Computed values

C18H15Cl3PSb in P-1, #2
functional: r2SCAN+rVV10
antimony electric field gradient (V_zz): -16.4 ×10²¹ V/m²
quadrupole asymmetry parameter for antimony: 0.52
size of the Sb NMR quadrupolar coupling C_Q: 216 MHz
highest Sb NQR frequency: 61.8 MHz
phosphorus electric field gradient (V_zz): -5.26 ×10²¹ V/m²
quadrupole asymmetry parameter for phosphorus: 0.07

Cs2CuBr4 in Pnma, #62
functional: r2SCAN+U+rVV10
copper electric field gradient (V_zz): -14.1 ×10²¹ V/m²
quadrupole asymmetry parameter for copper: 0.14
size of the Cu NMR quadrupolar coupling C_Q: 75.0 MHz
highest Cu NQR frequency: 37.6 MHz

γ-Nb5Si3
functional: r2SCAN meta-GGA
silicon electric field gradient (V_zz): 3.58 ×10²¹ V/m²
quadrupole asymmetry parameter for silicon: 0.72

Sr2CuCrO3S in P4/nmm, #129
functional: r2SCAN meta-GGA
copper electric field gradient (V_zz): 0.16 ×10²¹ V/m²
quadrupole asymmetry parameter for copper: 0.00
size of the Cu NMR quadrupolar coupling C_Q: 0.853 MHz
highest Cu NQR frequency: 0.427 MHz
chromium electric field gradient (V_zz): 6.98 ×10²¹ V/m²
quadrupole asymmetry parameter for chromium: 0.00